Simulation summary

Crystal  Case  Theory  Remark  net magnetic moment of the defect with charge +2 [Bohr magnetons]
ferroelectric orthorhombic HfO₂  v(Hf)-Hᵢ complex  DFT-HSE06  the host may rearrange around v_Hf–H_i(+2); a lower state of v_Hf–H_i(+2) may be missing  1